First-principles data

- Cs₂InBiBrCl₅ (space group No. 107): PBE+SOC (remark: doubtful: it includes the strain energy of another functional's geometry) mixing enthalpy with respect to Fm3̄m Cs₂InBiCl₆ and Fm3̄m Cs₂InBiBr₆ 0.600 meV per atom